Relaxed structures from a DFT study of Al on Ge's site at the perfect screw dislocation in Ge (Fd-3m)

They can include metastable forms and reference structures, such as a clean host or a free molecule. Learned potentials proposed many of the starting structures, and made any amorphous part.

The defect in the dipole's cell (AlGe575), relaxed in r2SCAN:
576
Lattice="21.2816 -19.7002 2.0054 20.7081 19.7002 -2.014 0 0 16.0607" pbc="T T T"
Ge 30.174 10.251 -1.003
Ge 27.838 9.48 -0.777
Ge 13.866 6.904 -0.665
Ge 13.871 9.363 -0.731
Ge 25.524 6.194 -0.567
Ge 16.189 10.206 -0.591
Ge 23.175 10.286 -0.573
Ge 16.185 12.668 -0.556
Ge 25.486 13.591 -0.611
Ge 18.554 6.138 -0.495
Ge 20.868 6.982 -0.484
Ge 20.856 9.444 -0.53
Ge 23.165 12.75 -0.52
Ge 18.499 13.511 -0.479
Ge 18.587 3.679 -0.346
Ge 18.471 15.971 -0.338
Ge 20.778 16.824 -0.317
Ge 20.714 19.281 -0.055
Ge 14.189 -0.475 0.048
Ge 16.447 0.378 -0.034
Ge 40.815 0.4 -0.007
Ge 5.837 0.472 0.082
Ge 30.069 0.544 0.279
Ge 25.759 -3.662 0.409
Ge 14.115 -2.94 0.375
Ge 5.713 2.921 0.373
Ge 36.069 3.603 0.413
Ge 33.758 2.713 0.519
Ge 28.078 -2.817 0.554
Ge 8.045 3.671 0.628
Ge 11.826 -6.297 0.749
Ge 11.835 -3.876 0.668
Ge 8.045 6.15 0.731
Ge 30.462 -6.978 0.865
Ge 31.354 6.97 0.881
Ge 10.36 9.419 1.006
Ge 31.359 9.431 0.953
Ge 9.471 -6.987 1.083
Ge 10.36 6.952 1.088
Ge 32.771 -6.171 1.219
Ge 28.999 6.276 1.213
Ge 12.696 10.195 1.231
Ge 32.799 -3.697 1.316
Ge 28.993 3.856 1.293
Ge 26.678 10.289 1.282
Ge 26.673 12.759 1.344
Ge 7.063 -2.774 1.437
Ge 12.751 2.798 1.401
Ge 15.05 6.106 1.392
Ge 17.362 9.401 1.434
Ge 24.35 9.472 1.417
Ge 15.016 13.482 1.444
Ge 15.07 3.643 1.546
Ge 22.042 6.168 1.531
Ge 17.37 6.94 1.486
Ge 24.359 7.011 1.452
Ge 19.678 10.244 1.477
Ge 19.666 12.704 1.522
Ge 21.98 13.547 1.512
Ge 4.748 -3.64 1.56
Ge 35.119 -2.922 1.551
Ge 26.713 2.919 1.585
Ge 10.753 -0.568 1.674
Ge 19.762 2.857 1.697
Ge 22.068 3.707 1.673
Ge 21.948 16.006 1.66
Al 34.962 -0.482 1.888
Ge 26.636 0.455 1.913
Ge 17.541 -0.454 2.034
Ge 24.378 -0.398 1.993
Ge 2.288 0.438 1.986
Ge 12.97 0.37 1.962
Ge 19.843 0.401 1.98
Ge 37.285 0.366 1.997
Ge 6.973 -0.339 2.113
Ge 20.038 -16.843 2.28
Ge 22.342 -15.985 2.297
Ge 22.24 -3.698 2.303
Ge 17.596 -2.912 2.279
Ge 24.546 -2.845 2.347
Ge 22.322 -13.525 2.437
Ge 19.957 -7.001 2.442
Ge 15.288 -3.756 2.384
Ge 37.275 2.809 2.364
Ge 4.542 3.741 2.386
Ge 17.652 -12.772 2.482
Ge 24.636 -12.684 2.511
Ge 17.648 -10.308 2.533
Ge 24.637 -10.222 2.546
Ge 19.966 -9.463 2.488
Ge 15.301 -6.214 2.526
Ge 22.271 -6.157 2.451
Ge 15.333 -13.624 2.576
Ge 26.962 -6.918 2.619
Ge 10.624 -2.893 2.614
Ge 12.986 -9.5 2.739
Ge 26.953 -9.378 2.684
Ge 12.988 -7.048 2.743
Ge 29.329 -3.645 2.688
Ge 32.56 3.631 2.659
Ge 29.3 -6.121 2.808
Ge 9.199 3.007 2.761
Ge 32.545 6.101 2.805
Ge 30.109 0.589 2.931
Ge 9.102 0.598 3.046
Ge 30.176 10.265 3.018
Ge 33.982 -7.051 3.225
Ge 8.299 -6.13 3.162
Ge 30.205 3.001 3.212
Ge 11.548 6.114 3.166
Ge 8.313 -3.655 3.281
Ge 31.643 -2.874 3.344
Ge 11.551 3.642 3.312
Ge 27.848 7.018 3.284
Ge 13.865 9.397 3.291
Ge 27.845 9.479 3.27
Ge 13.872 6.931 3.358
Ge 16.191 10.209 3.428
Ge 23.172 10.277 3.44
Ge 25.483 13.578 3.391
Ge 18.546 6.13 3.518
Ge 25.525 6.2 3.457
Ge 20.863 6.975 3.527
Ge 20.853 9.436 3.482
Ge 16.182 12.667 3.459
Ge 23.164 12.739 3.491
Ge 18.494 13.518 3.538
Ge 36.272 -3.762 3.559
Ge 3.543 -2.836 3.628
Ge 16.263 2.817 3.613
Ge 25.544 3.741 3.587
Ge 38.578 -2.905 3.688
Ge 23.239 2.893 3.703
Ge 18.575 3.668 3.664
Ge 18.465 15.98 3.675
Ge 20.772 16.827 3.703
Ge 38.542 -0.439 3.926
Ge 27.977 -0.343 3.862
Ge 3.378 -0.391 3.983
Ge 21.006 -0.422 4.019
Ge 16.309 0.369 3.988
Ge 23.288 0.437 3.988
Ge 33.97 0.421 4.006
Ge 40.84 0.398 3.998
Ge 20.702 19.282 3.992
Ge 13.989 -0.49 4.097
Ge 5.636 0.46 4.064
Ge 23.519 -16.807 4.278
Ge 18.862 -16.018 4.322
Ge 18.766 -3.732 4.304
Ge 21.073 -2.878 4.279
Ge 31.773 -0.549 4.318
Ge 18.791 -6.191 4.443
Ge 25.752 -3.639 4.42
Ge 14.112 -2.94 4.389
Ge 5.711 2.923 4.39
Ge 36.064 3.639 4.425
Ge 18.841 -13.561 4.467
Ge 25.808 -13.501 4.521
Ge 21.154 -12.715 4.455
Ge 21.146 -10.255 4.498
Ge 23.464 -9.413 4.538
Ge 16.477 -7.031 4.521
Ge 23.458 -6.951 4.484
Ge 28.069 -2.779 4.534
Ge 14.165 -12.793 4.629
Ge 16.48 -9.493 4.556
Ge 25.778 -6.107 4.58
Ge 11.779 -3.689 4.644
Ge 33.736 2.808 4.6
Ge 28.128 -12.685 4.694
Ge 14.165 -10.337 4.696
Ge 28.131 -10.227 4.708
Ge 7.99 3.86 4.683
Ge 11.782 -6.169 4.75
Ge 8.001 6.28 4.761
Ge 30.471 -6.982 4.886
Ge 31.361 6.947 4.883
Ge 30.46 -9.444 4.961
Ge 10.365 9.43 5.021
Ge 31.356 9.414 4.962
Ge 9.466 -6.968 5.11
Ge 10.356 6.969 5.096
Ge 32.824 -6.289 5.219
Ge 29.044 6.147 5.242
Ge 32.838 -3.867 5.294
Ge 29.048 3.667 5.342
Ge 12.695 10.212 5.274
Ge 26.66 10.314 5.296
Ge 7.073 -2.816 5.418
Ge 12.762 2.759 5.448
Ge 15.049 6.09 5.405
Ge 17.363 9.395 5.449
Ge 24.344 9.472 5.434
Ge 26.657 12.771 5.363
Ge 22.034 6.171 5.545
Ge 17.37 6.932 5.503
Ge 24.349 7.011 5.469
Ge 19.681 10.242 5.49
Ge 19.672 12.705 5.533
Ge 15.015 13.489 5.458
Ge 21.989 13.55 5.524
Ge 4.754 -3.661 5.561
Ge 35.115 -2.923 5.577
Ge 26.715 2.919 5.601
Ge 15.079 3.621 5.566
Ge 9.07 0.551 5.688
Ge 19.754 2.857 5.708
Ge 22.06 3.712 5.684
Ge 21.959 16.011 5.67
Ge 35.161 -0.451 5.922
Ge 26.836 0.47 5.889
Ge 17.536 -0.458 5.999
Ge 6.854 -0.388 5.978
Ge 24.516 -0.389 6
Ge 19.819 0.401 5.968
Ge 37.433 0.369 6.002
Ge 12.852 0.324 6.127
Ge 2.292 0.437 6.057
Ge 20.046 -16.845 6.287
Ge 22.35 -15.994 6.309
Ge 22.252 -3.687 6.322
Ge 17.587 -2.913 6.285
Ge 22.329 -13.533 6.45
Ge 15.282 -3.762 6.402
Ge 24.564 -2.836 6.372
Ge 37.274 2.814 6.362
Ge 4.54 3.742 6.4
Ge 17.658 -12.757 6.498
Ge 24.642 -12.69 6.526
Ge 19.971 -9.453 6.506
Ge 19.963 -6.993 6.461
Ge 15.301 -6.221 6.533
Ge 22.28 -6.148 6.468
Ge 15.341 -13.601 6.601
Ge 17.653 -10.296 6.55
Ge 24.635 -10.231 6.56
Ge 26.954 -6.95 6.627
Ge 9.2 2.875 6.629
Ge 12.98 -9.501 6.722
Ge 26.96 -9.416 6.692
Ge 12.979 -7.039 6.707
Ge 29.276 -3.662 6.672
Ge 32.507 3.648 6.72
Ge 29.277 -6.132 6.817
Ge 10.626 -3.022 6.777
Ge 32.524 6.118 6.838
Ge 31.708 -0.618 6.951
Ge 30.174 10.25 7.027
Ge 10.723 -0.612 7.061
Ge 8.278 -6.126 7.187
Ge 31.628 -3.028 7.223
Ge 11.528 6.109 7.173
Ge 27.838 7.027 7.248
Ge 33.977 -7.031 7.29
Ge 8.274 -3.657 7.33
Ge 11.511 3.635 7.295
Ge 13.871 9.362 7.299
Ge 27.838 9.479 7.253
Ge 30.197 2.876 7.377
Ge 13.866 6.903 7.365
Ge 16.188 10.207 7.438
Ge 25.487 13.59 7.419
Ge 18.555 6.135 7.535
Ge 25.524 6.194 7.464
Ge 20.868 6.982 7.546
Ge 20.857 9.443 7.5
Ge 23.175 10.285 7.457
Ge 16.185 12.67 7.471
Ge 23.167 12.748 7.51
Ge 36.275 -3.751 7.586
Ge 3.565 -2.84 7.633
Ge 16.281 2.825 7.64
Ge 25.539 3.736 7.605
Ge 18.5 13.509 7.551
Ge 38.581 -2.909 7.714
Ge 23.231 2.892 7.709
Ge 18.588 3.677 7.684
Ge 18.474 15.969 7.691
Ge 20.78 16.823 7.713
Ge 33.839 0.312 7.887
Ge 38.525 -0.454 8.002
Ge 3.522 -0.391 8.008
Ge 20.983 -0.421 8.007
Ge 27.852 -0.388 8.025
Ge 16.447 0.378 7.996
Ge 23.284 0.434 7.953
Ge 40.808 0.402 8.031
Ge 20.713 19.279 7.976
Ge 14.19 -0.475 8.078
Ge 5.839 0.472 8.114
Ge 23.515 -16.804 8.304
Ge 18.868 -16.025 8.329
Ge 18.758 -3.726 8.315
Ge 21.065 -2.876 8.29
Ge 30.066 0.552 8.32
Ge 25.756 -3.662 8.439
Ge 14.115 -2.94 8.405
Ge 5.714 2.921 8.404
Ge 36.07 3.616 8.431
Ge 18.841 -13.566 8.478
Ge 25.81 -13.5 8.546
Ge 21.153 -12.721 8.465
Ge 21.145 -10.262 8.511
Ge 16.467 -7.03 8.538
Ge 23.455 -6.959 8.5
Ge 18.783 -6.187 8.457
Ge 14.151 -12.778 8.648
Ge 16.474 -9.491 8.573
Ge 23.462 -9.419 8.551
Ge 25.775 -6.124 8.592
Ge 28.074 -2.817 8.582
Ge 33.754 2.749 8.56
Ge 14.147 -10.309 8.71
Ge 11.835 -3.877 8.698
Ge 8.046 3.672 8.658
Ge 28.123 -12.664 8.761
Ge 28.128 -10.211 8.754
Ge 11.826 -6.297 8.779
Ge 8.046 6.151 8.761
Ge 30.465 -6.971 8.896
Ge 31.352 6.973 8.914
Ge 30.464 -9.438 8.978
Ge 10.361 9.42 9.037
Ge 31.358 9.433 8.985
Ge 9.472 -6.988 9.113
Ge 10.36 6.952 9.118
Ge 28.998 6.277 9.244
Ge 32.782 -6.174 9.252
Ge 28.99 3.857 9.324
Ge 12.698 10.192 9.261
Ge 26.678 10.289 9.312
Ge 32.779 -3.697 9.352
Ge 12.752 2.798 9.431
Ge 15.05 6.106 9.422
Ge 24.35 9.472 9.447
Ge 26.674 12.758 9.374
Ge 7.064 -2.774 9.466
Ge 17.371 6.939 9.514
Ge 24.359 7.011 9.482
Ge 17.363 9.399 9.461
Ge 19.678 10.244 9.506
Ge 15.014 13.482 9.469
Ge 21.981 13.546 9.541
Ge 4.749 -3.641 9.589
Ge 35.111 -2.943 9.608
Ge 26.71 2.919 9.616
Ge 15.07 3.643 9.576
Ge 22.043 6.168 9.561
Ge 19.667 12.704 9.553
Ge 10.755 -0.568 9.704
Ge 19.762 2.857 9.728
Ge 22.069 3.707 9.704
Ge 21.949 16.005 9.69
Ge 34.978 -0.494 9.908
Ge 26.635 0.454 9.941
Ge 24.377 -0.398 10.022
Ge 2.288 0.438 10.016
Ge 12.971 0.369 9.993
Ge 19.843 0.401 10.011
Ge 37.299 0.367 10.018
Ge 17.541 -0.453 10.065
Ge 6.977 -0.339 10.143
Ge 20.037 -16.841 10.307
Ge 22.342 -15.985 10.328
Ge 22.24 -3.698 10.333
Ge 17.596 -2.912 10.31
Ge 15.288 -3.756 10.415
Ge 24.545 -2.845 10.377
Ge 37.251 2.817 10.391
Ge 4.542 3.741 10.417
Ge 22.32 -13.526 10.467
Ge 17.654 -12.77 10.51
Ge 24.635 -12.685 10.541
Ge 19.966 -9.463 10.518
Ge 19.957 -7.001 10.472
Ge 22.271 -6.157 10.481
Ge 15.334 -13.614 10.604
Ge 17.648 -10.307 10.563
Ge 24.635 -10.224 10.576
Ge 26.959 -6.921 10.649
Ge 15.301 -6.214 10.557
Ge 10.624 -2.894 10.644
Ge 26.952 -9.38 10.715
Ge 29.315 -3.653 10.718
Ge 32.553 3.635 10.698
Ge 12.986 -9.499 10.77
Ge 12.988 -7.048 10.774
Ge 29.296 -6.126 10.841
Ge 9.2 3.007 10.792
Ge 32.545 6.106 10.839
Ge 30.099 0.596 10.949
Ge 30.175 10.269 11.049
Ge 9.105 0.598 11.076
Ge 8.299 -6.129 11.192
Ge 30.2 3.003 11.246
Ge 11.549 6.114 11.196
Ge 33.982 -7.055 11.26
Ge 8.313 -3.655 11.311
Ge 11.552 3.642 11.342
Ge 27.847 7.019 11.315
Ge 13.864 9.396 11.322
Ge 27.844 9.48 11.3
Ge 31.628 -2.897 11.376
Ge 13.872 6.93 11.388
Ge 25.482 13.578 11.421
Ge 18.546 6.131 11.548
Ge 25.524 6.201 11.488
Ge 20.853 9.436 11.512
Ge 16.192 10.208 11.452
Ge 23.171 10.278 11.47
Ge 16.183 12.665 11.485
Ge 23.163 12.739 11.522
Ge 36.279 -3.759 11.618
Ge 16.263 2.818 11.644
Ge 25.544 3.742 11.619
Ge 20.862 6.975 11.557
Ge 18.495 13.517 11.568
Ge 38.586 -2.913 11.723
Ge 3.544 -2.837 11.657
Ge 23.239 2.893 11.734
Ge 18.575 3.669 11.695
Ge 18.467 15.979 11.716
Ge 20.774 16.827 11.733
Ge 27.974 -0.343 11.892
Ge 38.525 -0.455 11.979
Ge 3.382 -0.392 12.011
Ge 21.007 -0.421 12.05
Ge 16.309 0.37 12.018
Ge 23.289 0.438 12.019
Ge 33.968 0.362 12.04
Ge 40.829 0.397 12.022
Ge 20.701 19.282 12.016
Ge 13.989 -0.49 12.128
Ge 5.639 0.459 12.091
Ge 23.519 -16.808 12.308
Ge 18.767 -3.731 12.334
Ge 21.073 -2.878 12.31
Ge 31.747 -0.573 12.31
Ge 18.857 -16.034 12.351
Ge 25.749 -3.64 12.45
Ge 14.112 -2.939 12.419
Ge 5.711 2.923 12.42
Ge 18.831 -13.571 12.497
Ge 21.147 -12.723 12.485
Ge 21.142 -10.261 12.528
Ge 23.456 -6.954 12.514
Ge 18.791 -6.191 12.474
Ge 36.065 3.635 12.466
Ge 25.807 -13.502 12.552
Ge 16.48 -9.492 12.587
Ge 23.46 -9.418 12.568
Ge 16.477 -7.031 12.552
Ge 25.776 -6.109 12.61
Ge 28.066 -2.78 12.568
Ge 33.746 2.79 12.614
Ge 14.166 -12.792 12.661
Ge 28.128 -12.686 12.724
Ge 14.165 -10.335 12.727
Ge 28.13 -10.229 12.738
Ge 11.779 -3.689 12.675
Ge 7.99 3.86 12.713
Ge 11.782 -6.169 12.781
Ge 8.001 6.279 12.792
Ge 30.469 -6.985 12.918
Ge 31.358 6.952 12.914
Ge 30.459 -9.446 12.992
Ge 31.355 9.419 12.991
Ge 9.465 -6.965 13.14
Ge 10.355 6.967 13.126
Ge 10.364 9.428 13.053
Ge 32.822 -6.294 13.252
Ge 32.834 -3.873 13.33
Ge 29.043 6.149 13.272
Ge 12.693 10.211 13.305
Ge 26.659 10.315 13.326
Ge 7.073 -2.816 13.448
Ge 29.05 3.67 13.379
Ge 15.049 6.09 13.436
Ge 26.656 12.772 13.394
Ge 12.762 2.759 13.479
Ge 17.369 6.935 13.532
Ge 24.349 7.011 13.499
Ge 17.362 9.398 13.478
Ge 24.343 9.472 13.464
Ge 19.681 10.242 13.52
Ge 15.02 13.475 13.484
Ge 4.754 -3.661 13.591
Ge 35.115 -2.939 13.629
Ge 26.716 2.92 13.632
Ge 15.079 3.622 13.596
Ge 22.034 6.172 13.575
Ge 19.671 12.705 13.565
Ge 21.988 13.551 13.554
Ge 9.07 0.551 13.718
Ge 19.754 2.859 13.738
Ge 22.06 3.712 13.715
Ge 21.958 16.013 13.702
Ge 26.837 0.471 13.922
Ge 17.536 -0.457 14.03
Ge 35.162 -0.473 13.968
Ge 6.855 -0.387 14.007
Ge 24.517 -0.389 14.03
Ge 19.819 0.402 13.999
Ge 2.291 0.436 14.081
Ge 37.429 0.362 14.055
Ge 12.852 0.324 14.157
Ge 20.043 -16.847 14.32
Ge 22.348 -15.997 14.339
Ge 17.588 -2.913 14.315
Ge 15.283 -3.761 14.433
Ge 22.252 -3.688 14.353
Ge 24.565 -2.837 14.403
Ge 37.273 2.81 14.402
Ge 4.538 3.74 14.43
Ge 22.326 -13.536 14.48
Ge 17.656 -12.761 14.531
Ge 19.969 -9.456 14.536
Ge 19.963 -6.994 14.492
Ge 22.279 -6.149 14.499
Ge 15.337 -13.602 14.634
Ge 24.64 -12.692 14.556
Ge 17.652 -10.298 14.581
Ge 24.634 -10.233 14.59
Ge 15.301 -6.22 14.563
Ge 26.958 -9.417 14.723
Ge 12.979 -7.039 14.738
Ge 26.953 -6.951 14.657
Ge 29.278 -3.662 14.703
Ge 9.2 2.875 14.659
Ge 12.98 -9.5 14.754
Ge 29.275 -6.134 14.849
Ge 10.626 -3.022 14.807
Ge 32.518 3.639 14.752
Ge 31.705 -0.608 14.934
Ge 32.522 6.114 14.862
Ge 10.723 -0.612 15.092
Ge 8.277 -6.125 15.218
Ge 11.528 6.109 15.204
Ge 33.976 -7.032 15.325
Ge 31.627 -3.019 15.253
Ge 11.51 3.635 15.325
Ge 27.837 7.028 15.279
Ge 8.274 -3.656 15.361
Ge 30.205 2.874 15.409
Ge 36.277 -3.777 15.632
Ge 25.54 3.736 15.636
Ge 38.575 -2.903 15.748
Ge 3.564 -2.84 15.663
Ge 16.281 2.825 15.67
Ge 23.231 2.893 15.74
Ge 33.797 0.258 15.914
Ge 3.519 -0.391 16.036
Ge 20.984 -0.421 16.037
Ge 23.285 0.434 15.984
Ge 27.851 -0.387 16.058
Ge 38.535 -0.446 16.059
Ge 23.514 -16.806 16.334
Ge 18.759 -3.726 16.345
Ge 21.065 -2.877 16.32
Ge 18.867 -16.028 16.363
Ge 18.839 -13.569 16.511
Ge 21.152 -12.723 16.496
Ge 21.145 -10.263 16.541
Ge 23.456 -6.96 16.531
Ge 18.783 -6.187 16.488
Ge 25.809 -13.502 16.576
Ge 16.474 -9.492 16.604
Ge 23.461 -9.42 16.582
Ge 16.467 -7.03 16.568
Ge 25.775 -6.125 16.623
Ge 14.149 -12.781 16.683
Ge 14.148 -10.312 16.741
Ge 28.121 -12.667 16.791
Ge 28.125 -10.214 16.784
Ge 30.46 -9.442 17.008
